RPBE//r²SCAN+rVV10 run on α-AlF3(01-12) with one added AlF3 unit, reaction Al(CH3CN)* + 3 F* → AlF3(CH3CN)(g) at the added Al atom (originally bonded to 5 F), 1.92 nm² cell (remark: not checked against measurements; a state may be metastable) finished: desorption energy of the etch product = 1.10 eV
rev-vdW-DF2//r²SCAN+rVV10 run on fluorinated m-HfO₂(-111), F areal density 18.3 × 10¹⁴ cm⁻², reaction Hf(C2H5)* + 3 F* → Hf vacancy + HfF3(C2H5)(g) at a top Hf atom (originally bonded to 6 F; already out on the surface, 6.3 Å from its lattice site), rebuilt surface, 1.31 nm² simulation cell (remark: not checked against measurements; the surface has many rebuilt forms, and lower ones may exist; the surface is metastable, as it has a lower form) finished: desorption energy of the etch product = 1.96 eV